| Formula | Symmetry | System | Theory | Result |
|---|---|---|---|---|
| C4F4S3 | P-1, #2 | - | r2SCAN+D3(BJ) | shear modulus (Hill average) 3.92 GPa; Young's modulus (Hill average) 10.31 GPa; Poisson's ratio (Hill average) 0.316 |
| La2Mg6SiGe | Amm2, #38 | - | PET-OMat-S (machine-learned potential) | shear modulus (Hill average) 33.63 GPa; Young's modulus (Hill average) 81.44 GPa; Poisson's ratio (Hill average) 0.211; longitudinal speed of sound in a polycrystal 5.085 km/s; transverse speed of sound in a polycrystal 3.077 km/s; elastic Debye temperature 348.6 K |
| Mg2Y6N | Fm-3m, #225 | - | PET-MAD-S 1.6 (machine-learned potential) | shear modulus (Hill average) 27.24 GPa; Young's modulus (Hill average) 70.31 GPa; elastic constant C11 75.22 GPa; elastic constant C12 46.30 GPa; elastic constant C44 41.57 GPa; Poisson's ratio (Hill average) 0.290 |
| Ta2NbIr3Ga3 | Ama2, #40 | - | PET-OMat-S (machine-learned potential) | shear modulus (Hill average) 89.70 GPa; Young's modulus (Hill average) 234.7 GPa; highest zone-centre vibration of the computed cell 231.8 cm⁻¹; energy relative to the Amm2 order with 0% unlike pairs 0.465 meV/atom; Poisson's ratio (Hill average) 0.308; longitudinal speed of sound in a polycrystal 4.724 km/s |
| Hf3Zr3PdSb2 | P-62m | - | PET-OMat-S (machine-learned potential) | shear modulus (Hill average) 49.22 GPa; Young's modulus (Hill average) 129.7 GPa; elastic constant C11 187.8 GPa; elastic constant C12 81.03 GPa; elastic constant C13 99.09 GPa; elastic constant C33 137.7 GPa |
| Mn3GaVSe8 | R3m, #160 | - | MACE-MPA-0 (machine-learned potential) | shear modulus (Hill average) 22.05 GPa; Young's modulus (Hill average) 54.74 GPa; elastic constant C11 68.97 GPa; elastic constant C12 25.03 GPa; elastic constant C13 14.38 GPa; elastic constant C33 72.14 GPa |
| AuZn3 | Pmm2, #25 | keeping the AuAg3 lattice | PET-OMAD-S (machine-learned potential) | shear modulus (Hill average) 16.96 GPa; Young's modulus (Hill average) 45.80 GPa; Poisson's ratio (Hill average) 0.350; longitudinal speed of sound in a polycrystal 2.743 km/s; transverse speed of sound in a polycrystal 1.317 km/s; elastic Debye temperature 172.5 K |
| Be4ZnS5 | I-4m2, #119 | - | PET-OMat-S+D3(BJ) (machine-learned potential) | shear modulus (Hill average) 57.94 GPa; Young's modulus (Hill average) 144.3 GPa; elastic constant C11 182.6 GPa; elastic constant C12 30.81 GPa; elastic constant C13 67.65 GPa; elastic constant C33 153.6 GPa |